Computed values

Task: estimate the RPBE ΔSCF on r²SCAN+rVV10 geometries result for a surface Ir atom (bonded to 9 Ir, and to C of the adsorbate; 1.1 Å below the adsorbate-free surface's top heavy atom) beside reacted GaEt3 (split into C2H5Ga (on Ir and O), C2H5 (on O) and C2H5 (on Ir)) on Ir(111) with one fcc-bound O atom per four top-layer Ir atoms (2×2 periodicity) (coverage 0.98 × 10¹⁴ cm⁻²) (remark: its lab check passed, but had no case like this; other products may be lower).
Answer: Ir 4f7/2 XPS peak position on a Fermi-referenced binding-energy scale calibrated with one measured line 60.33 eV and Ir 4f7/2 core-level shift with respect to the substrate line -0.47 eV